DFT results

Formula  System  Functional  Result
second transition state of the HF wet etch step cutting the Hf-N bond of Hf(OH)3-NH2, a cluster standing in for the oxidised surface of hafnium nitride  3 further explicit waters, etchant at 1 mol/L, a path on which the metal first binds the new group; at this point: Hf-N breaks  ωB97M-V/SMD//B3LYP-D4  Wiberg bond index of the Hf–N bond to the leaving group 0.13
third transition state in the aqueous cleavage of the Hf-N bond of HfF3-NH2 (a cluster model of the oxidised surface of a nitride of Hf) by HF2⁻  3 further explicit waters, etchant at 1 mol/L, a path on which the metal first binds the new group; at this point: Hf-N breaks  ωB97M-V/SMD//B3LYP-D4  Wiberg bond index of the Hf–N bond to the leaving group 0.15; intrinsic atomic orbital (IAO) charge on the Hf center 1.86 e; leaving N atom charge (IAO) -0.84 e